Q: What does DFT-LDA give for the Ba$_2$Au$_6$AgZn(010) surface in C2/m (13.8 Å film)?
A: The density of states N(E) averaged over approximately E$_F$ ± 0.2 eV is 0.329 states/eV per atom.